First-principles data

1. BeMg3SeTe3 (Cm): r2SCAN+D3(BJ) (remark: doubtful: it includes the strain energy of another functional's geometry) heat of formation -0.93 eV atom⁻¹
2. SnS2 (#4): WC atomic volume 27.1 A^3/atom
3. ZrCo2P2 (#164), +1% uniaxial strain along [11-20]: MACE-MPA-0 (machine-learned potential) atomic volume 14.2 A^3/atom
4. TaCo2Al (#123): PET-OMat-S (machine-learned potential) bulk elastic modulus 191 GPa